r2SCAN with HSE06 band edges gives a film of Pd3B on AlGaAs2(001) (remark: this method failed its lab check) an electron barrier of 0.99 eV and a hole barrier of 0.75 eV.
r2SCAN+rVV10 with HSE06 band edges predicts that SrHg(100) on CaB2O4(101) (remark: this method failed a lab check: a barrier's change between two metals on one substrate) has an electron barrier of 1.20 eV and a hole barrier of 6.02 eV.
r2SCAN+rVV10 with HSE06 band edges predicts that V6C5(0001) on ZnTe(111)B (remark: this method failed a lab check: a barrier's change between two metals on one substrate) has an electron barrier of 0.83 eV and a hole barrier of 1.21 eV.
r2SCAN+rVV10 with HSE06 band edges predicts that PtCoO2(01-12) on InN(11-20) (remark: this method failed a lab check: a barrier's change between two metals on one substrate) has an electron barrier of -0.72 eV and a hole barrier of 1.40 eV.
hybrid DFT (HSE06) predicts that C in place of Si at the interface of NiSi(101) on Si(111) (1.95×10¹⁴ per cm²) (remark: another sort of site lies lower; a lone dopant may differ; an idealized interface; the same calculation in r2SCAN failed its lab check) has an electron barrier of 0.78 eV and a hole barrier of 0.38 eV.
r2SCAN with HSE06 band edges predicts that a film of VPt3 on ZnO(0001) (remark: this method failed its lab check) has an electron barrier of -1.17 eV and a hole barrier of 3.67 eV.
r2SCAN+rVV10 with HSE06 band edges predicts that Tc(10-10) on CdP2(100) (remark: this method failed a lab check: a barrier's change between two metals on one substrate) has an electron barrier of 0.81 eV and a hole barrier of 1.31 eV.
r2SCAN+rVV10 with HSE06 band edges predicts that NbC(100) on MgF2(100) (remark: this method failed a lab check: a barrier's change between two metals on one substrate) has an electron barrier of 2.23 eV and a hole barrier of 7.41 eV.
r2SCAN+rVV10 with HSE06 band edges predicts that Hf(0001) on Ba2NF(10-14) (remark: this method failed a lab check: a barrier's change between two metals on one substrate) has an electron barrier of 0.16 eV and a hole barrier of 1.68 eV.
r2SCAN+rVV10 with HSE06 band edges gives Pmmn Cu3Al(001) on P-3m1 Ge2Sb2Te5(0001) (remark: this method failed a lab check: a barrier's change between two metals on one substrate) an electron barrier of 0.03 eV and a hole barrier of 0.30 eV.
r2SCAN with HSE06 band edges predicts that a film of ScNiGa2 on 4H-SiC(0001) (remark: this method failed its lab check) has an electron barrier of 1.04 eV and a hole barrier of 2.10 eV.
r2SCAN+rVV10 with HSE06 band edges gives Sb(0001) on thortveitite-structured Y2Si2O7(110) an electron barrier of 3.28 eV.
r2SCAN with HSE06 band edges predicts that a film of Hf2Cu on CdS(0001) (remark: this method failed its lab check) has an electron barrier of -0.03 eV and a hole barrier of 2.20 eV.
r2SCAN with HSE06 band edges gives TaNi2 on AlGaN2(000-1) (remark: this method failed its lab check) an electron barrier of 1.46 eV and a hole barrier of 2.72 eV.
r2SCAN+rVV10 with HSE06 band edges predicts that VN(100) on LaCuO2(01-12) (remark: this method failed a lab check: a barrier's change between two metals on one substrate) has an electron barrier of 1.29 eV and a hole barrier of 2.53 eV.
r2SCAN with HSE06 band edges predicts that a film of ZrGe on c-BN(001) (remark: this method failed its lab check) has an electron barrier of 3.13 eV and a hole barrier of 2.65 eV.